{"formula": "monoclinic ZrO2", "sg": "P21/c, #14", "case": "osmium-on-zirconium substitution, lowest formation energy configuration for each q", "xc": "r2SCAN", "remark": "not checked against measurements", "trap level Et − Ev (+/0) [eV]": 2.20, "shift per unit pressure of the (+1/0) defect level measured from the valence band edge, ET − EV [meV/GPa]": 5, "pressure dependence of the (+1/0) level depth below EC, d(EC − ET)/dP [meV/GPa]": -5}
{"formula": "substitutional Ga on the Mo site in freestanding 2H-MoS2 monolayer", "xc": "rev-vdW-DF2", "remark": "such values missed their lab check", "trap level Et − Ev (+/0) [eV]": -0.01, "trap depth Ec − Et (+/0) [eV]": 1.73, "absolute (+1/0) transition level (vacuum level = 0) [eV]": -6.17, "trap level Et − Ev (0/−) [eV]": 1.01, "trap depth Ec − Et (0/−) [eV]": 0.72, "absolute (0/-1) transition level (vacuum level = 0) [eV]": -5.15}
{"formula": "C", "sg": "Fd-3m, #227", "case": "substitutional antimony dopant, lowest formation energy configuration for each q", "xc": "r2SCAN", "remark": "one charge would lose its carrier to a band", "trap level Et − Ev (+/0) [eV]": 4.44, "shift per unit pressure of the (+1/0) defect level measured from the valence band edge, ET − EV [meV/GPa]": 5, "pressure dependence of the (+1/0) level depth below EC, d(EC − ET)/dP [meV/GPa]": 0}
{"formula": "MgO", "case": "interstitial platinum", "xc": "G0W0@r²SCAN + r²SCAN relaxation energies", "remark": "a lower state may be missing; spin-orbit coupling matters here, and is left out; less sure for a partly filled d or f shell; the host's gap may be too narrow; not converged with the cell's size; not checked against measurements", "trap level Et − Ev (+/0) [eV]": 3.30}
{"formula": "rhombohedral Sb2Te3", "case": "interstitial magnesium", "xc": "HSE06 + a hydrogenic model with r²SCAN's band mass", "remark": "an unsure finite-size correction; a lower state may be missing; spin-orbit coupling matters here, and is left out; this method missed its lab check", "trap level Et − Ev (2+/+) [eV]": 0.43, "trap depth Ec − Et (2+/+) [eV]": 0.00, "trap level Et − Ev (+/0) [eV]": 0.43, "trap depth Ec − Et (+/0) [eV]": 0.00}
{"formula": "GaN", "case": "nitrogen interstitial, N↑ − N↓ equivalent to 2 μB at q = +1 and 1 μB at q = 0", "xc": "HISS", "remark": "this method missed its lab check", "trap level Et − Ev (+/0) [eV]": 2.39, "trap depth Ec − Et (+/0) [eV]": 1.67}
{"formula": "alpha-Al2O3", "sg": "R-3c", "case": "Cr on Al's site, net spin 2 μB at charge +1 and 3 μB at charge 0", "xc": "HISS", "remark": "this method missed its lab check", "trap level Et − Ev (+/0) [eV]": 1.67, "trap depth Ec − Et (+/0) [eV]": 7.78}
{"formula": "an extra Ni atom in hydrogenated amorphous silicon nitride (SiN:H) with 20% H", "case": "mean over cells' lowest sites", "xc": "HSE06 on r²SCAN geometries", "remark": "not checked against measurements; the glass is a bond-switching model; the guest binds to a flaw of the glass in some cells; charge or spin leaves the guest in some cells; inside a band", "trap level Et − Ev (3+/2+) [eV]": -0.35}
{"formula": "FeSi-type RuSi", "sg": "P213, #198", "case": "interstitial cobalt", "xc": "r²SCAN with HSE06 band edges", "remark": "an unsure finite-size correction; a lower state may be missing; spin-orbit coupling matters here, and is left out; less sure for a partly filled d or f shell; a charge may not be stable; this method missed its lab check", "trap level Et − Ev (+/0) [eV]": 0.48, "trap depth Ec − Et (+/0) [eV]": 0.26, "trap level Et − Ev (0/−) [eV]": 0.59, "trap depth Ec − Et (0/−) [eV]": 0.15}
{"formula": "interstitial Co impurity in hydrogenated silicon carbonitride dielectric (amorphous SiCN:H, [H] = 39 at.%)", "case": "mean over the most stable site of each cell", "xc": "r2SCAN", "remark": "not checked against measurements; the glass is a bond-switching model; charge or spin leaves the guest in some cells; inside a band", "trap level Et − Ev (3+/2+) [eV]": -1.21}
{"formula": "monoclinic HfO2", "sg": "P21/c, #14", "case": "boron-on-oxygen substitution, 4e site, 3 Hf + 1 O neighbors, mean distance 2.19 Å", "xc": "G0W0@r²SCAN + r²SCAN relaxation energies", "remark": "a charge may not be stable; the host's gap may be too narrow; not converged with the cell's size; not checked against measurements", "trap level Et − Ev (+/0) [eV]": 4.72, "trap level Et − Ev (0/−) [eV]": 4.66, "trap level Et − Ev (2−/3−) [eV]": 4.91}
{"formula": "h-BN", "case": "iridium-on-boron substitution", "xc": "r²SCAN+rVV10 with HSE06 band edges", "remark": "spin-orbit coupling matters here, and is left out; a lower state may be missing; less sure for a partly filled d or f shell; an unsure finite-size correction; the host's gap may be too narrow", "trap level Et − Ev (2−/3−) [eV]": 5.21, "trap depth Ec − Et (2−/3−) [eV]": 0.30}
{"formula": "Ge", "case": "substitutional cobalt dopant, N↑ − N↓ equivalent to 0 μB at q = +1 and 1 μB at q = 0", "expt.": "Ge (Fd-3m): defect level above the valence band 0.086 eV (for Co, substitutional, donor (+/0), apparent activation energy, DLTS), defect level below the conduction band 0.58 eV (for Co, 300 K, donor)", "xc": "HSE06", "remark": "may be a broken-symmetry spin state; one charge would lose its carrier to a band; this level is far from its measurements", "trap level Et − Ev (+/0) [eV]": -0.24, "trap depth Ec − Et (+/0) [eV]": 1.03}
{"formula": "free-standing 2H-WS2 monolayer containing Zr_W beside V_S", "xc": "r²SCAN+rVV10 + spin-orbit coupling", "remark": "depends on the cell's size; such values missed their lab check", "trap level Et − Ev (+/0) [eV]": -0.35, "trap depth Ec − Et (+/0) [eV]": 2.06, "absolute (+1/0) transition level (vacuum level = 0) [eV]": -6.07}
{"formula": "4H-SiC", "case": "chlorine-on-carbon substitution, at the h site of C, total magnetic moment 0 μ_B for q = +3 and 1 μ_B for q = +2, metastable configuration for q = +3", "xc": "HISS", "remark": "this method missed its lab check", "trap level Et − Ev (3+/2+) [eV]": 2.15, "trap depth Ec − Et (3+/2+) [eV]": 1.53}
{"formula": "AlN", "case": "beryllium-on-aluminum substitution paired with an aluminum-site vacancy, spin magnetic moments of 1 and 0 μB in charge states +1 and 0, respectively, metastable in charge state +1", "xc": "HISS", "remark": "the same atoms are lower as another defect; may be a broken-symmetry spin state; the spin is unsure; this method missed its lab check", "trap level Et − Ev (+/0) [eV]": 1.05, "trap depth Ec − Et (+/0) [eV]": 5.57}
{"formula": "N_O in amorphous In-Ga-Zn-O (In:Ga:Zn = 10:1:1)", "case": "O site, d(Ga–O) = 1.84, 1.86 Å and d(Zn–O) = 1.94 Å in the defect-free cell", "xc": "HSE06", "remark": "a learned potential made the glass; not checked against measurements, and a related check on crystals missed; one site in one model; includes a lasting rearrangement of the glass", "trap level Et − Ev (+/−) [eV]": 2.14}
{"formula": "α-Ga2O3", "sg": "R-3c, #167", "case": "chlorine-on-oxygen substitution", "xc": "DD-RSH-CAM + a hydrogenic model with r²SCAN's band mass", "remark": "the host's gap may be too wide; this method missed its lab check", "trap level Et − Ev (+/0) [eV]": 5.89, "trap depth Ec − Et (+/0) [eV]": 0.02}
{"formula": "ordered Hf0.5Zr0.5O2", "sg": "P21, #4", "case": "tungsten-on-hafnium substitution, atomically ordered alloy", "xc": "G0W0@r²SCAN + r²SCAN relaxation energies", "remark": "spin-orbit coupling matters here, and is left out; less sure for a partly filled d or f shell; the host's gap may be too narrow; not converged with the cell's size; not checked against measurements", "trap level Et − Ev (2+/+) [eV]": 3.09}
{"formula": "phosphorus substituting for selenium in a free-standing black-phosphorus-like puckered GeSe monolayer", "xc": "HSE06", "remark": "depends on the cell's size; such values missed their lab check", "trap level Et − Ev (+/0) [eV]": -0.05, "trap depth Ec − Et (+/0) [eV]": 1.96, "absolute (+1/0) transition level (vacuum level = 0) [eV]": -5.17}
{"formula": "ZnO", "case": "titanium-on-zinc substitution", "xc": "DD-RSH-CAM", "remark": "less sure for a partly filled d or f shell; the host's gap may be too wide; this method missed its lab check", "trap level Et − Ev (2+/+) [eV]": 3.56, "trap depth Ec − Et (2+/+) [eV]": 0.38}
{"formula": "ordered Ge0.25Si0.75", "sg": "P-4m2, #115", "case": "manganese-on-germanium substitution, atomically ordered alloy", "xc": "HSE06", "remark": "less sure for a partly filled d or f shell; a charge may not be stable; this method missed its lab check", "trap level Et − Ev (+/0) [eV]": 0.06, "trap depth Ec − Et (+/0) [eV]": 0.87}
{"formula": "rutile TiO2", "sg": "P42/mnm, #136", "case": "interstitial chromium", "xc": "r²SCAN with HSE06 band edges", "remark": "a lower state may be missing; less sure for a partly filled d or f shell; the host's gap is unsure", "trap level Et − Ev (4+/3+) [eV]": 1.28, "trap depth Ec − Et (4+/3+) [eV]": 2.10, "trap level Et − Ev (3+/2+) [eV]": 2.82, "trap depth Ec − Et (3+/2+) [eV]": 0.56}
{"formula": "2H-WSe2", "case": "interstitial aluminum", "xc": "DD-RSH-CAM", "remark": "a lower state may be missing; a charge may not be stable; this method missed its lab check", "trap level Et − Ev (3+/2+) [eV]": 0.01, "trap depth Ec − Et (3+/2+) [eV]": 1.50}
{"formula": "tetragonal GeO2", "case": "interstitial chlorine", "xc": "DD-RSH-CAM", "remark": "a lower state may be missing; the host's gap may be too wide; this method missed its lab check", "trap level Et − Ev (+/−) [eV]": 4.43, "trap depth Ec − Et (+/−) [eV]": 0.80}
{"formula": "yttrium aluminum garnet (Y3Al5O12)", "case": "interstitial copper", "xc": "DD-RSH-CAM", "remark": "a lower state may be missing; less sure for a partly filled d or f shell; the carriers may be the host's own; a charge may not be stable; the host's gap may be too wide; this method missed its lab check", "trap level Et − Ev (3+/2+) [eV]": 1.38, "trap depth Ec − Et (3+/2+) [eV]": 6.71}
{"formula": "zinc-blende Si0.5Ge0.5", "sg": "F-43m, #216", "case": "sulfur-on-silicon substitution, atomically ordered alloy, global-minimum geometry for each charge state q", "xc": "r2SCAN", "remark": "not checked against measurements", "trap level Et − Ev (2+/+) [eV]": 0.11, "shift per unit pressure of the (+2/+1) defect level measured from the valence band edge, ET − EV [meV/GPa]": -1, "pressure dependence of the (+2/+1) level depth below EC, d(EC − ET)/dP [meV/GPa]": -16}
{"formula": "CuAu-ordered GaAlAs2", "sg": "P-4m2", "case": "Cr on Ga's site, an ordered alloy", "xc": "r²SCAN with HSE06 band edges", "remark": "less sure for a partly filled d or f shell; this method missed its lab check", "trap level Et − Ev (+/0) [eV]": 0.44, "trap depth Ec − Et (+/0) [eV]": 1.41, "trap level Et − Ev (0/−) [eV]": 1.00, "trap depth Ec − Et (0/−) [eV]": 0.85}
{"formula": "InSb", "case": "hydrogen-on-antimony substitution", "xc": "r²SCAN+rVV10 with HSE06 band edges", "remark": "an unsure finite-size correction; a lower state may be missing; spin-orbit coupling matters here, and is left out; a charge may not be stable; this method missed its lab check", "trap level Et − Ev (2+/0) [eV]": 0.18, "trap depth Ec − Et (2+/0) [eV]": 0.18}
{"formula": "c-BAs", "case": "carbon-on-arsenic substitution", "xc": "r²SCAN with HSE06 band edges + a hydrogenic model with r²SCAN's band mass", "remark": "this method missed its lab check", "trap level Et − Ev (0/−) [eV]": 0.07, "trap depth Ec − Et (0/−) [eV]": 1.76}
{"formula": "Ga monovacancy in a free-standing GaTe monolayer", "xc": "r²SCAN+rVV10 + spin-orbit coupling", "remark": "such values missed their lab check", "trap level Et − Ev (+/0) [eV]": -0.22, "trap depth Ec − Et (+/0) [eV]": 1.93, "absolute (+1/0) transition level (vacuum level = 0) [eV]": -5.63, "trap level Et − Ev (0/−) [eV]": 0.63, "trap depth Ec − Et (0/−) [eV]": 1.08, "absolute (0/-1) transition level (vacuum level = 0) [eV]": -4.78}
{"formula": "ZnInGaO4", "sg": "R3m", "case": "N on O's site, on the 3a site with 3 Ga neighbours at a mean 1.91 Å", "xc": "G0W0@r²SCAN + r²SCAN relaxation energies", "remark": "not converged with the cell's size; the host's gap may be too narrow; the carriers probably lie mostly on the host's atoms; a doubtful quasiparticle; not checked against measurements", "trap level Et − Ev (+/0) [eV]": 0.65}